Calculated properties

Task: estimate the hybrid DFT (HSE06) result for the (111) surface of TaMg2N3 [#12] (terminated by MgTaN2 over N, from the bulk band edges).
Answer: electron affinity χ 2.51 eV

Q: What does DFT (r2SCAN) give for the (0001) surface of BaNb2O11P2 [#167] (terminated by half a layer of Ba over O, from the bulk band edges)?
A: The electron affinity χ is 2.28 eV.

Q: What does hybrid DFT (HSE06) give for the (100) surface of MgGa2O4 [P4122] (ending in half a plane of Ga2O4 over MgGa3O4, from the bulk band edges)?
A: The electron affinity χ is 3.80 eV.

Task: estimate the DFT (r2SCAN) result for the (011) surface of Ga2CaS4 [#70] (terminated by S over 3 S, from the bulk band edges).
Answer: electron affinity χ 4.02 eV

Q: What does hybrid DFT (HSE06) give for the (001) surface of K2OHBr [#11] (terminated by K over Br, from the bulk band edges)?
A: The electron affinity χ is 0.33 eV.

Q: What does hybrid DFT (HSE06) give for the (210) surface of sillimanite (Al2SiO5) [#62] (terminated by half a layer of AlO over half a layer of O, half a layer of O, half a layer of SiO2, half a layer of Al, half a layer of SiO2, half a layer of O, half a layer of O, AlO, Al, half a layer of AlO and O, from the bulk band edges)?
A: The electron affinity χ is 1.78 eV.

Q: What does hybrid DFT (HSE06) give for the (001) surface of C8H4O4Sn [#5] (terminated by H over H and C, from the bulk band edges)?
A: The electron affinity χ is 2.20 eV.

Q: What does hybrid DFT (HSE06) give for the (01-1) surface of BaPF7 [#2] (terminated by F over F, F and P, from the bulk band edges)?
A: The electron affinity χ is 1.98 eV.

Q: What does hybrid DFT (HSE06) give for the (11-1) surface of Cu2LuO4 [#15] (terminated by O over O and 3 Cu, from the bulk band edges)?
A: The electron affinity χ is 6.56 eV.

Task: estimate the r2SCAN+rVV10 result for the (110) surface of Cd3HgTe4 [#121] (terminated by Cd2Te2 over HgCdTe2, from the bulk band edges).
Answer: electron affinity χ 4.62 eV

Q: What does r2SCAN+rVV10 give for the (100) surface of MgCl2·H2O [#62] (terminated by Cl over H, from the bulk band edges)?
A: The electron affinity χ is 1.63 eV.

Task: estimate the DFT (r2SCAN) result for the (001) surface of MgCu2SiSe2S2 [#42] (terminated by half a layer of Cu over 2 Se, from the bulk band edges).
Answer: electron affinity χ 3.32 eV

Task: estimate the r2SCAN+U+rVV10 result for the (011) surface of MnSb2F12 [#2] (terminated by F over F and F, from the bulk band edges).
Answer: electron affinity χ 5.89 eV

Task: estimate the DFT (r2SCAN) result for the (11-20) surface of Sn3PO4F3 [#146] (terminated by Sn over F, from the bulk band edges).
Answer: electron affinity χ 2.25 eV

Q: What does DFT (r2SCAN) give for the (110) surface of κ-AlF3 (terminated by 2 F (out of 3 F) over F (out of 3 F) and Al2F2, from the bulk band edges)?
A: The electron affinity χ is 4.53 eV.

Task: estimate the hybrid DFT (HSE06) result for the (10-14) surface of YbRbO2 [#166] (terminated by O over RbYb, from the bulk band edges).
Answer: electron affinity χ -0.25 eV

Q: What does r2SCAN+rVV10 give for the (001) surface of C24H22Na2O12P4 [#2] (terminated by Na over O, from the bulk band edges)?
A: The electron affinity χ is 1.99 eV.

Task: estimate the DFT (r2SCAN) result for the (100) surface of KClO3 [#62] (terminated by 2 O over K, from the bulk band edges).
Answer: electron affinity χ 0.71 eV

Q: What does DFT (r2SCAN) give for the (101) surface of SrCuV2O7 [Pnma] (ending in 2 O over Cu (out of CuV), V (out of CuV), 2 O and 2 O, from the bulk band edges)?
A: The electron affinity χ is 6.26 eV.

Q: What does DFT (r2SCAN) give for the (101) surface of ZnCdMg2S4 [#121] (terminated by half a layer of Mg over S, from the bulk band edges)?
A: The electron affinity χ is 3.33 eV.

Task: estimate the r2SCAN+rVV10 result for the (10-2) surface of C6H6CuN8O4 [#14] (terminated by half a layer of H over half a layer of H and CH, from the bulk band edges).
Answer: electron affinity χ 3.96 eV

Task: estimate the hybrid DFT (HSE06) result for the (0001) surface of Ba5Ta4O15 [P-3m1] (ending in Ba over 3 O, from the bulk band edges).
Answer: electron affinity χ 1.29 eV

Task: estimate the hybrid DFT (HSE06) result for the (001) surface of C20H44Li2N4 [#2] (terminated by H over H (out of CH2), CH (out of CH2), H (out of CH2), CH, CH (out of CH2) and 2 H, from the bulk band edges).
Answer: electron affinity χ 0.09 eV

Q: What does r2SCAN+rVV10 give for the (110) surface of C22H20CuN4O6 [#2] (terminated by H (out of C2H) over 2 H (out of C2H3), C (out of CH2), H (out of OH2), OH (out of OH2), C, C, H, O, 2 H (out of CH2), C2H (out of C2H3), C2H, 2 C (out of C2H) and CN, from the bulk band edges)?
A: The electron affinity χ is 3.48 eV.

Task: estimate the DFT (r2SCAN) result for the (112) surface of Sr7GeN6 [Pbcn] (ending in 2 Sr (out of Sr3N) over SrN (out of Sr3N) and Sr, from the bulk band edges).
Answer: electron affinity χ 0.50 eV

Task: estimate the hybrid DFT (HSE06) result for the (10-11) surface of ScYO3 [#194] (terminated by half a layer of Y over 2 O, from the bulk band edges).
Answer: electron affinity χ 0.59 eV

Q: What does hybrid DFT (HSE06) give for the (111) surface of V2Bi4O11 [#8] (terminated by half a layer of O over Bi and Bi, from the bulk band edges)?
A: The electron affinity χ is 2.48 eV.

Q: What does hybrid DFT (HSE06) give for the (001) surface of Bi3AsTe3 [#11] (terminated by Te over BiTe, from the bulk band edges)?
A: The electron affinity χ is 4.53 eV.

Q: What does hybrid DFT (HSE06) give for the (001) surface of K2NiF4-type Ca2GeO4 (terminated by O over Ca, from the bulk band edges)?
A: The electron affinity χ is 0.24 eV.

Q: What does DFT (r2SCAN) give for the (100) surface of TbN [#225] (terminated by TbN over TbN, from the bulk band edges) (remark: 4f levels left out)?
A: The electron affinity χ is 3.06 eV.

Task: estimate the hybrid DFT (HSE06) result for the (10-10) surface of ZrGa2Ba3O8 [#164] (terminated by BaGaO2 over 2 O, from the bulk band edges).
Answer: electron affinity χ 0.12 eV

Q: What does DFT (r2SCAN) give for the (110) surface of BiLa3O7 [#63] (terminated by half a layer of O over 3 O, from the bulk band edges)?
A: The electron affinity χ is 3.99 eV.